Simulation summary

According to binary-encounter-Bethe (BEB) theory on Hartree-Fock orbitals with an ωB97M-V threshold, gaseous FeBr (name: iron monobromide) (remark: not checked against measurements; Hartree-Fock's electronic state may differ from DFT's; a ground state's spin is unsure) has an electron-impact total ionization cross section (TICS) at 8 eV of 0.0266 Å², an electron-impact total ionization cross section (TICS) at 10 eV of 0.400 Å², an electron-impact total ionization cross section (TICS) at 12 eV of 1.11 Å², an electron-impact total ionization cross section (TICS) at 15 eV of 2.64 Å², an electron-impact total ionization cross section (TICS) at 20 eV of 4.56 Å² and an electron-impact total ionization cross section (TICS) at 30 eV of 6.67 Å².
According to binary-encounter-Bethe (BEB) theory on Hartree-Fock orbitals with an ωB97M-V threshold, gaseous Co(CO)2(NO) (name: dicarbonyl(nitrosyl)cobalt) (remark: not checked against measurements; its ionization threshold is unsure; Hartree-Fock's electronic state may differ from DFT's; spin-contaminated) has an electron-impact total ionization cross section (TICS) at 8 eV of 0.0108 Å², an electron-impact total ionization cross section (TICS) at 10 eV of 0.163 Å², an electron-impact total ionization cross section (TICS) at 12 eV of 0.450 Å², an electron-impact total ionization cross section (TICS) at 15 eV of 0.942 Å², an electron-impact total ionization cross section (TICS) at 20 eV of 2.14 Å² and an electron-impact total ionization cross section (TICS) at 30 eV of 5.12 Å².
At the binary-encounter-Bethe (BEB) theory on Hartree-Fock orbitals with an ωB97M-V threshold level, gaseous SiMe(NMe2)3 (name: tris(dimethylamino)(methyl)silane) (remark: not checked against measurements) shows an electron-impact total ionization cross section (TICS) at 8 eV of 0.00538 Å², an electron-impact total ionization cross section (TICS) at 10 eV of 0.508 Å², an electron-impact total ionization cross section (TICS) at 12 eV of 1.39 Å², an electron-impact total ionization cross section (TICS) at 15 eV of 3.40 Å², an electron-impact total ionization cross section (TICS) at 20 eV of 9.42 Å² and an electron-impact total ionization cross section (TICS) at 30 eV of 18.8 Å².
At the binary-encounter-Bethe (BEB) theory on Hartree-Fock orbitals with an ωB97M-V threshold level, gaseous ZrF(OH) (name: fluoro(hydroxo)zirconium) (remark: not checked against measurements; its ionization threshold is unsure; Hartree-Fock's electronic state may differ from DFT's; a ground state's spin is unsure) shows an electron-impact total ionization cross section (TICS) at 8 eV of 0.334 Å², an electron-impact total ionization cross section (TICS) at 10 eV of 0.931 Å², an electron-impact total ionization cross section (TICS) at 12 eV of 1.48 Å², an electron-impact total ionization cross section (TICS) at 15 eV of 2.21 Å², an electron-impact total ionization cross section (TICS) at 20 eV of 3.56 Å² and an electron-impact total ionization cross section (TICS) at 30 eV of 5.45 Å².
At the binary-encounter-Bethe (BEB) theory on Hartree-Fock orbitals with an ωB97M-V threshold level, gaseous dmamp (name: 1-dimethylamino-2-methyl-2-propoxyl radical) (remark: not checked against measurements) shows an electron-impact total ionization cross section (TICS) at 8 eV of 0.0105 Å², an electron-impact total ionization cross section (TICS) at 10 eV of 0.251 Å², an electron-impact total ionization cross section (TICS) at 12 eV of 0.581 Å², an electron-impact total ionization cross section (TICS) at 15 eV of 1.60 Å², an electron-impact total ionization cross section (TICS) at 20 eV of 5.27 Å² and an electron-impact total ionization cross section (TICS) at 30 eV of 11.4 Å².
At the binary-encounter-Bethe (BEB) theory on Hartree-Fock orbitals with an ωB97M-V threshold level, gaseous GeMe2(vinyl) (name: dimethyl(vinyl)germanium) (remark: not checked against measurements) shows an electron-impact total ionization cross section (TICS) at 8 eV of 0.192 Å², an electron-impact total ionization cross section (TICS) at 10 eV of 0.602 Å², an electron-impact total ionization cross section (TICS) at 12 eV of 1.27 Å², an electron-impact total ionization cross section (TICS) at 15 eV of 2.71 Å², an electron-impact total ionization cross section (TICS) at 20 eV of 5.97 Å² and an electron-impact total ionization cross section (TICS) at 30 eV of 10.5 Å².
At the binary-encounter-Bethe (BEB) theory on Hartree-Fock orbitals with an ωB97M-V threshold level, gaseous Ni(NMe2)2 (name: bis(dimethylamido)nickel) (remark: not checked against measurements; its ionization threshold is unsure; Hartree-Fock's electronic state may differ from DFT's; a ground state's spin is unsure) shows an electron-impact total ionization cross section (TICS) at 8 eV of 0.130 Å², an electron-impact total ionization cross section (TICS) at 10 eV of 0.596 Å², an electron-impact total ionization cross section (TICS) at 12 eV of 1.27 Å², an electron-impact total ionization cross section (TICS) at 15 eV of 2.74 Å², an electron-impact total ionization cross section (TICS) at 20 eV of 6.37 Å² and an electron-impact total ionization cross section (TICS) at 30 eV of 12.0 Å².
At the binary-encounter-Bethe (BEB) theory on Hartree-Fock orbitals with an ωB97M-V threshold level, gaseous IrCp(PMe3) (name: (cyclopentadienyl)(trimethylphosphine)iridium) (remark: not checked against measurements; Hartree-Fock's electronic state may differ from DFT's) shows an electron-impact total ionization cross section (TICS) at 8 eV of 0.645 Å², an electron-impact total ionization cross section (TICS) at 10 eV of 1.79 Å², an electron-impact total ionization cross section (TICS) at 12 eV of 3.49 Å², an electron-impact total ionization cross section (TICS) at 15 eV of 6.40 Å², an electron-impact total ionization cross section (TICS) at 20 eV of 12.7 Å² and an electron-impact total ionization cross section (TICS) at 30 eV of 21.7 Å².
At the binary-encounter-Bethe (BEB) theory on Hartree-Fock orbitals with an ωB97M-V threshold level, gaseous BH(NMe3) (name: hydrido(trimethylamine)boron) (remark: not checked against measurements; a ground state's spin is unsure) shows an electron-impact total ionization cross section (TICS) at 8 eV of 0.994 Å², an electron-impact total ionization cross section (TICS) at 10 eV of 1.95 Å², an electron-impact total ionization cross section (TICS) at 12 eV of 2.68 Å², an electron-impact total ionization cross section (TICS) at 15 eV of 3.67 Å², an electron-impact total ionization cross section (TICS) at 20 eV of 6.15 Å² and an electron-impact total ionization cross section (TICS) at 30 eV of 10.1 Å².
At the binary-encounter-Bethe (BEB) theory on Hartree-Fock orbitals with an ωB97M-V threshold level, gaseous Mg(OH) (name: hydroxomagnesium) (remark: not checked against measurements) shows an electron-impact total ionization cross section (TICS) at 8 eV of 0.183 Å², an electron-impact total ionization cross section (TICS) at 10 eV of 0.765 Å², an electron-impact total ionization cross section (TICS) at 12 eV of 1.25 Å², an electron-impact total ionization cross section (TICS) at 15 eV of 2.11 Å², an electron-impact total ionization cross section (TICS) at 20 eV of 3.18 Å² and an electron-impact total ionization cross section (TICS) at 30 eV of 4.35 Å².
According to binary-encounter-Bethe (BEB) theory on Hartree-Fock orbitals with an ωB97M-V threshold, gaseous Sn(NMe2) (name: (dimethylamido)tin) (remark: not checked against measurements) has an electron-impact total ionization cross section (TICS) at 8 eV of 0.631 Å², an electron-impact total ionization cross section (TICS) at 10 eV of 1.41 Å², an electron-impact total ionization cross section (TICS) at 12 eV of 2.45 Å², an electron-impact total ionization cross section (TICS) at 15 eV of 3.89 Å², an electron-impact total ionization cross section (TICS) at 20 eV of 6.53 Å² and an electron-impact total ionization cross section (TICS) at 30 eV of 9.98 Å².
At the binary-encounter-Bethe (BEB) theory on Hartree-Fock orbitals with an ωB97M-V threshold level, gaseous TiEtCl (name: chloro(ethyl)titanium) (remark: not checked against measurements; its ionization threshold is unsure; Hartree-Fock's electronic state may differ from DFT's) shows an electron-impact total ionization cross section (TICS) at 8 eV of 0.0992 Å², an electron-impact total ionization cross section (TICS) at 10 eV of 0.373 Å², an electron-impact total ionization cross section (TICS) at 12 eV of 0.904 Å², an electron-impact total ionization cross section (TICS) at 15 eV of 2.49 Å², an electron-impact total ionization cross section (TICS) at 20 eV of 5.35 Å² and an electron-impact total ionization cross section (TICS) at 30 eV of 9.16 Å².
According to binary-encounter-Bethe (BEB) theory on Hartree-Fock orbitals with an ωB97M-V threshold, gaseous V(OMe)2 (name: dimethoxovanadium) (remark: not checked against measurements; Hartree-Fock's electronic state may differ from DFT's) has an electron-impact total ionization cross section (TICS) at 8 eV of 0.0514 Å², an electron-impact total ionization cross section (TICS) at 10 eV of 0.199 Å², an electron-impact total ionization cross section (TICS) at 12 eV of 0.450 Å², an electron-impact total ionization cross section (TICS) at 15 eV of 1.57 Å², an electron-impact total ionization cross section (TICS) at 20 eV of 3.92 Å² and an electron-impact total ionization cross section (TICS) at 30 eV of 7.68 Å².
At the binary-encounter-Bethe (BEB) theory on Hartree-Fock orbitals with an ωB97M-V threshold level, gaseous InMe(SH) (name: methyl(sulfanyl)indium) (remark: not checked against measurements) shows an electron-impact total ionization cross section (TICS) at 8 eV of 0.0903 Å², an electron-impact total ionization cross section (TICS) at 10 eV of 0.495 Å², an electron-impact total ionization cross section (TICS) at 12 eV of 1.42 Å², an electron-impact total ionization cross section (TICS) at 15 eV of 2.93 Å², an electron-impact total ionization cross section (TICS) at 20 eV of 5.61 Å² and an electron-impact total ionization cross section (TICS) at 30 eV of 8.75 Å².
According to binary-encounter-Bethe (BEB) theory on Hartree-Fock orbitals with an ωB97M-V threshold, gaseous PbBr (name: lead monobromide) (remark: not checked against measurements; too low, as an outer core shell is left out) has an electron-impact total ionization cross section (TICS) at 8 eV of 0.150 Å², an electron-impact total ionization cross section (TICS) at 10 eV of 0.652 Å², an electron-impact total ionization cross section (TICS) at 12 eV of 1.65 Å², an electron-impact total ionization cross section (TICS) at 15 eV of 3.44 Å², an electron-impact total ionization cross section (TICS) at 20 eV of 5.69 Å² and an electron-impact total ionization cross section (TICS) at 30 eV of 8.01 Å².
At the binary-encounter-Bethe (BEB) theory on Hartree-Fock orbitals with an ωB97M-V threshold level, gaseous AlEt2 (name: diethylaluminium) (remark: not checked against measurements) shows an electron-impact total ionization cross section (TICS) at 8 eV of 0.359 Å², an electron-impact total ionization cross section (TICS) at 10 eV of 0.893 Å², an electron-impact total ionization cross section (TICS) at 12 eV of 1.57 Å², an electron-impact total ionization cross section (TICS) at 15 eV of 3.12 Å², an electron-impact total ionization cross section (TICS) at 20 eV of 6.58 Å² and an electron-impact total ionization cross section (TICS) at 30 eV of 11.2 Å².